First-principles data

GeSi3O8 (space group Immm) was studied in PBE, where its energy relative to the ordered Cmmm structure equals 2.957 meV/atom.
Within r²SCAN+rVV10, KLaSn2O6 (space group P4/mmm) (under biaxial strain of +2% in the (110) plane, other dimensions fixed) is found to have an energy relative to the unstrained structure of 12.96 meV/atom and an average in-plane stress (σ_xx + σ_yy)/2 (tensile > 0) of 7.448 GPa.
Within PBE, NaAgO (space group P-43m) is found to have an electronic DOS in a window of about ±0.4 eV centered on the Fermi energy of 0.121 states/eV per atom.
Within r²SCAN, SrBi2TiO6 (space group R32) is found to have a ρ of 6.588 g/cc, an average nearest-neighbor distance ⟨d_NN⟩ of 2.062 Å, a unit-cell edge length a of 6.041 Å, a cell parameter along the c axis of 15.54 Å and an average Bi-site bond length (6 nearest neighbors) of 2.376 Å.
HgGeBi2 (space group P3m1) was studied in PET-MAD-S 1.6 (machine-learned potential), where its formation energy per atom equals 0.24 eV per atom.
Within r²SCAN, HfGe2SiO8 (space group Pm) (on the lattice of HfTi2SiO8) is found to have an average nearest-neighbor distance ⟨d_NN⟩ of 1.897 Å and an average Ge-site bond length (6 nearest neighbors) of 1.938 Å.
Within r²SCAN+D3(BJ), dihydrogen monoxide (space group I41/amd) is found to have a unit-cell edge length a of 4.613 Å, a cell parameter along the c axis of 6.666 Å, a ρ of 1.687 g/cc, an average nearest-neighbor distance ⟨d_NN⟩ of 0.983 Å and a shortest interatomic distance involving H of 0.983 Å. As measured, H2O (I41/amd) has a = 4.8, c = 6.99 Å (ice VIII, 110 K) and a density of 1.49 g/cm³ (ice VIII, 110 K, data reduced to 1 atm).
Within r²SCAN, A15 trivanadium silicide (space group Pm-3n) (under biaxial strain of +2% in the (001) plane, other dimensions fixed) is found to have an electronic DOS in a window of about ±0.2 eV centered on the Fermi energy of 1.373 states/eV per atom.